Computed values

Q: What does HISS give for Ga_Hf defect near the interface between amorphous HfO2 and the amorphous InGaZnO4 beneath it (d = 0.6 Å from interface 2 into a-HfO2, local coordination 8 × O) (remark: one site in one model; shallow levels aren't counted)?
A: The stable charge state at the a-InGaZnO4 VBM is 1 e and the stable charge state with the Fermi level at the conduction band minimum of a-InGaZnO4 is -1 e.

Q: What does TASK give for defect complex of an oxygen vacancy and an added nitrogen atom near the a-Al2O3/a-InGaZnO4 heterointerface (1.4 angstroms inside the Al2O3 (amorphous) from interface 2) (remark: one site in one model; shallow levels aren't counted; the passivant doesn't stay bonded at the defect; includes a wider rearrangement of the stack; a more oxidized form may be more stable; a charge that is stable in HSE06 wasn't tried in r2SCAN)?
A: The stable charge state at the a-InGaZnO4 VBM is 5 e.